DFT results

Task: estimate the DFT (r2SCAN) result for a neutral native Sc interstitial (Sc<sub>i</sub>) in ScAl<sub>2</sub>N<sub>3</sub> (P6<sub>3</sub>mc) (pure-element reservoirs, 48-atom supercell).
Answer: formation energy 6.1 eV

Task: estimate the RPBE result for a neutral Cu-on-Ge antisite defect (CuGe) in Cu<sub>2</sub>GeSe<sub>3</sub> (Cc) (pure-element reservoirs, 36-atom supercell) (remark: doubtful: it includes the strain energy of another functional's geometry).
Answer: formation energy 0.1 eV

Task: estimate the DFT (r2SCAN) result for a neutral vacancy on the O sublattice (VO) (site 5 of 6) in ordered Al<sub>1.5</sub>Ga<sub>0.5</sub>O<sub>3</sub> (Cm) (pure-element reservoirs, 40-atom supercell).
Answer: formation energy 7.1 eV

Task: estimate the PBE+D3 result for a neutral Sb-on-In antisite defect (SbIn) in β-tin-type InSb (Sb-rich case, periodic cell with 32 atoms) (remark: doubtful: it includes the strain energy of another functional's geometry).
Answer: formation energy 0.3 eV

Q: What does r2SCAN+D3(BJ) give for a neutral native Cl interstitial (Cl<sub>i</sub>) in CdCl<sub>2</sub> (R-3m) (Cd-rich case, periodic cell with 48 atoms)?
A: The formation energy is 3.8 eV.

Task: estimate the DFT (PBE) result for a neutral Zr-on-Ti antisite defect (ZrTi) in ordered Zr<sub>0.5</sub>Ti<sub>0.5</sub>O<sub>2</sub> (Pnc2) (pure-element reservoirs, 24-atom supercell) (remark: doubtful).
Answer: formation energy -1.0 eV

Task: estimate the DFT (PBE) result for a neutral vacancy on the F sublattice (VF) (next to 4 Cs and 2 Rb) in ordered Cs<sub>0.75</sub>Rb<sub>0.25</sub>F (Pm-3m) (pure-element reservoirs, 32-atom supercell).
Answer: formation energy 6.6 eV

Q: What does revTPSS give for a neutral vacancy on the As sublattice (VAs) (site 2 of 2) in Ga<sub>2</sub>AlAsSb<sub>2</sub> (Cm) (pure-element reservoirs, 36-atom supercell) (remark: doubtful: it includes the strain energy of another functional's geometry)?
A: The formation energy is 3.0 eV.

Task: estimate the DFT (LDA) result for a neutral Li vacancy in LiFeP (P4/nmm) (24-atom cell, from the pure elements) (remark: doubtful: it includes the strain energy of another functional's geometry).
Answer: formation energy 1.8 eV

Task: estimate the SCAN result for a neutral Si vacancy (site 1 of 8) in GeSi4 (R3m) (40-atom cell, Si-rich) (remark: doubtful: it includes the strain energy of another functional's geometry).
Answer: formation energy 3.5 eV

Q: What does PET-OMAD-S (machine-learned potential) give for a neutral vacancy on the Mo sublattice (VMo) (site 1 of 2) in ordered W<sub>0.5</sub>Mo<sub>0.5</sub>N (Pmm2) (pure-element reservoirs, 32-atom supercell)?
A: The formation energy is -0.8 eV.

Q: What does DFT (PBEsol) give for a neutral Co vacancy (next to 6 Co, 3 Ge and 4 Si) in Co2GeSi (P21) (32-atom cell, from the pure elements)?
A: The formation energy is 1.3 eV.